According to PET-OMat-S+D3(BJ) (machine-learned potential), HfPtS4 (P2/m, No. 10) (remark: without LO-TO splitting) has a highest zone-center phonon of 353 cm⁻¹.
At the PBE+D3(BJ) level, ordered W0.5Mo0.5SeTe (P3m1, No. 156) (uniaxial ε_[1-100] = -2.4%, ε⊥ = 0) (remark: without LO-TO splitting) shows a highest zone-center phonon of 324 cm⁻¹.
According to PET-OMAD-S+D3(BJ) (machine-learned potential), ordered InP0.8As0.2 (I-4, No. 82) (remark: without LO-TO splitting) has a highest zone-center phonon of 349 cm⁻¹.
According to optB88-vdW, CoV2 (Fm-3m, No. 225) (remark: without LO-TO splitting) has a highest zone-center phonon of 256 cm⁻¹.